{"formula": "BaRu2Sb2", "sg": "I4/mmm", "xc": "r2SCAN+rVV10", "enthalpy of formation [eV atom⁻¹]": -0.52}
{"formula": "Pr4O5", "sg": "I4/m", "xc": "DFT-r2SCAN", "enthalpy of formation [eV atom⁻¹]": -3.09}
{"formula": "Hf6W3Mo2Re6Zn", "sg": "C2", "xc": "DFT-r2SCAN", "enthalpy of formation [eV atom⁻¹]": -0.32}
{"formula": "Cr2Ta2O11", "sg": "R-3m", "xc": "r2SCAN+rVV10", "enthalpy of formation [eV atom⁻¹]": -2.38}
{"formula": "Mg2InPSe2", "sg": "Imm2", "xc": "r2SCAN+rVV10", "enthalpy of formation [eV atom⁻¹]": -1.00}
{"formula": "Cr3Si5B", "sg": "Cmcm", "xc": "DFT-PBEsol", "enthalpy of formation [eV atom⁻¹]": -0.44}
{"formula": "ordered Cs1.5Na0.5WS4", "sg": "P-3m1", "xc": "HSE06+D3", "enthalpy of formation [eV atom⁻¹]": -1.02}
{"formula": "Mg3(PO4)2", "sg": "Cmce", "xc": "DFT-r2SCAN", "enthalpy of formation [eV atom⁻¹]": -2.80, "observed": "Mg3(PO4)2 (P21/c): formation enthalpy = -3743.3 kJ/mol (298 K)"}
{"formula": "Ga2O3", "sg": "R-3m", "xc": "r2SCAN+rVV10", "enthalpy of formation [eV atom⁻¹]": -1.96, "observed": "Ga2O3 (β, monoclinic, C2/m): formation enthalpy = -1089.1 kJ/mol"}
{"formula": "LiF", "sg": "Pnma", "xc": "DFT-r2SCAN", "enthalpy of formation [eV atom⁻¹]": -3.10, "observed": "LiF (Fm-3m): formation enthalpy = -145.7 kcal/mol, or -3.159 eV/atom (298 K)"}
{"formula": "Zn7Be24SiTe32", "sg": "P-43m", "xc": "r2SCANh", "enthalpy of formation [eV atom⁻¹]": -0.46}
{"formula": "CaIn(OH)S2", "sg": "P-3m1", "xc": "HSE06+D3", "enthalpy of formation [eV atom⁻¹]": -1.50}
{"formula": "CaB2C2", "sg": "P4/mbm", "xc": "DFT-r2SCAN", "enthalpy of formation [eV atom⁻¹]": -0.41}
{"formula": "Zn8Ge6IrTaO24", "sg": "P-1", "xc": "r2SCANh", "enthalpy of formation [eV atom⁻¹]": -1.72}
{"formula": "Li3Au2Ge2", "sg": "R-3m", "xc": "DFT-r2SCAN", "enthalpy of formation [eV atom⁻¹]": -0.45}
{"formula": "MoHg7As7P6", "sg": "R3", "xc": "DFT-r2SCAN", "enthalpy of formation [eV atom⁻¹]": 0.12}
{"formula": "Ti9O17", "sg": "C2/m", "xc": "DFT-r2SCAN", "enthalpy of formation [eV atom⁻¹]": -3.27}
{"formula": "YThCo10", "sg": "Cmmm", "case": "no spin", "xc": "DFT-r2SCAN", "enthalpy of formation [eV atom⁻¹]": 0.23}
{"formula": "TlSc8Se3S9", "sg": "Pm", "xc": "DFT-r2SCAN", "enthalpy of formation [eV atom⁻¹]": -2.03}
{"formula": "La2MoO6", "sg": "C2/c", "xc": "r2SCAN+U", "enthalpy of formation [eV atom⁻¹]": -3.15}
{"formula": "Mg2TlSn2As5", "sg": "C2221", "xc": "r2SCAN+rVV10", "enthalpy of formation [eV atom⁻¹]": -0.27}
{"formula": "Co2Mn4O11", "sg": "P-1", "xc": "r2SCAN+U", "enthalpy of formation [eV atom⁻¹]": -1.61}
{"formula": "Cs18Br19", "sg": "P-1", "xc": "r2SCAN+rVV10", "enthalpy of formation [eV atom⁻¹]": -1.99}
{"formula": "RuTaO5", "sg": "Cc", "xc": "DFT-r2SCAN", "enthalpy of formation [eV atom⁻¹]": -2.02}